IrAl/Al$_{0.67}$Sc$_{0.33}$N/IrAl stack in short circuit ((0001)-oriented wurtzite film, Ir-terminated (001) electrodes), 8 cation planes thick, ordered alloy with zigzag chains of the rarer cation, CsCl-type IrAl strained to fit the film, abrupt single-domain model, at the interface that the polarization points toward by r2SCAN+rVV10 (remark: not checked against measurements; the electrode is strained by up to 5.7%) -> areal density of contacts from the film's N to the electrode's Ir 4.8 per nm², shortest length of contacts from the film's N to the electrode's Ir 2.37 Å, mean length of contacts from the film's N to the electrode's Ir 2.40 Å, areal density of contacts from the film's Al to the electrode's Ir 21.7 per nm², shortest length of contacts from the film's Al to the electrode's Ir 2.50 Å, mean length of contacts from the film's Al to the electrode's Ir 2.71 Å